Calculated properties

According to MACE-MPA-0 (machine-learned potential), Hf3MoSi4 (hafnium molybdenum silicide) (Pm) has an E_form of -0.65 eV/atom.
At the PBE+D3(BJ) level, NbTa3S7Se (P3m1) shows an E_form of -1.14 eV/atom.
According to GGA-PBEsol, Zn4CdS5 (zinc cadmium sulfide) (I-4m2) has an E_form of -0.77 eV/atom.
At the r²SCAN level, hexagonal tungsten monocarbide (remark: doubtful: it includes the strain energy of another functional's geometry) shows an E_form of -0.24 eV/atom. As measured, it has a formation enthalpy of -38 kJ/mol (298 K).
At the PBE+U level, intermetallic GdFe4Ga2 (Pnnm) shows an E_form of -0.20 eV/atom.
At the SevenNet-l3i5 (machine-learned potential) level, boron monophosphide (P6_3/mmc) (remark: doubtful: it includes the strain energy of another functional's geometry) shows an E_form of -0.06 eV/atom. When BP (cubic, F-43m) is measured, the formation enthalpy is -115.5 kJ/mol (298 K).
According to r²SCAN, W3Al (Pm-3n) has an E_form of -0.08 eV/atom.
At the WC level, WMoO6 (Cmm2) (remark: doubtful: it includes the strain energy of another functional's geometry) shows an E_form of -2.09 eV/atom.
At the PET-OMAD-S (machine-learned potential) level, C15 V2Zr shows an E_form of 0.05 eV/atom.
According to PET-OMat-S+D3(BJ) (machine-learned potential), CdMgCl2Br2 (Cm) has an E_form of -1.59 eV/atom.
According to GGA-PBE, Sc4GaAl3N8 (scandium gallium aluminum nitride) (Pm) (remark: doubtful: it includes the strain energy of another functional's geometry) has an E_form of -1.53 eV/atom.
According to PBE+U, Fe2V2O3F9 (P1) has an E_form of -2.61 eV/atom.
According to LDA, B6N5Sb (R32) (remark: doubtful: it includes the strain energy of another functional's geometry) has an E_form of -0.56 eV/atom.
According to GGA-PBEsol, TiCs2Br3I3 (R3m) has an E_form of -1.52 eV/atom.
According to LDA, TiZrO4 (titanium zirconium oxide) (R-3m) (remark: doubtful: it includes the strain energy of another functional's geometry) has an E_form of -3.48 eV/atom. In the lab, TiZrO4 (Pbcn) shows a formation enthalpy of -2024.1 kJ/mol (298 K).
According to GGA-PBE, MgScCH (P4/mmm) has an E_form of -0.23 eV/atom.
At the revPBE level, TiWO5 (Amm2) (remark: doubtful: it includes the strain energy of another functional's geometry) shows an E_form of -2.29 eV/atom.
According to SevenNet-0 (machine-learned potential), La2CuVS6 (lanthanum copper vanadium sulfide) (Fm-3m) has an E_form of -1.19 eV/atom.
At the MACE-MPA-0+D3(BJ) (machine-learned potential) level, LaY2LuO6 (lanthanum yttrium lutetium oxide) (Cm) shows an E_form of -3.74 eV/atom.
According to r²SCAN+SOC, SnPb3SSe2Te (Pmm2) (remark: doubtful: it includes the strain energy of another functional's geometry) has an E_form of -0.50 eV/atom.
At the PET-MAD-S 1.6 (machine-learned potential) level, TaNbC2 (Fd-3m) shows an E_form of -0.72 eV/atom.
According to LDA, intermetallic Ti7Ag3Al4 (P4mm) (remark: doubtful: it includes the strain energy of another functional's geometry) has an E_form of -0.23 eV/atom.
At the LDA level, Mg2AsI (R3m) (remark: doubtful: it includes the strain energy of another functional's geometry) shows an E_form of -0.71 eV/atom.
According to PET-OMAD-S (machine-learned potential), InGa2Sb3 (P3m1) has an E_form of -0.09 eV/atom.
At the PET-OMat-S (machine-learned potential) level, SnPbSTe (R3m) (remark: doubtful: it includes the strain energy of another functional's geometry) shows an E_form of -0.25 eV/atom.
According to GGA-PBEsol, Sr2FeMnO6 (strontium iron manganese oxide) (Fm-3m) has an E_form of -2.22 eV/atom.
According to GGA-PBEsol, intermetallic CoRhNiAl3 (P3m1) has an E_form of -0.75 eV/atom.
According to r²SCAN, MgZnO2 (magnesium zinc oxide) (P3m1) (P3m1 order with 33% unlike pairs) has an E_form of -2.25 eV/atom.
At the PET-OMat-S (machine-learned potential) level, Nb4TaN5 (niobium tantalum nitride) (C2/m) shows an E_form of -0.94 eV/atom.
At the rVV10 level, CdSnS2 (cadmium tin sulfide) (P-6m2) shows an E_form of -0.41 eV/atom.
At the vdW-DF-cx level, Ga4BAs2Sb3 (R3m) (remark: doubtful: it includes the strain energy of another functional's geometry) shows an E_form of -0.03 eV/atom.
According to revPBE, Ba2ZrSnO6 (barium zirconium tin oxide) (Fm-3m) (remark: doubtful: it includes the strain energy of another functional's geometry) has an E_form of -2.53 eV/atom.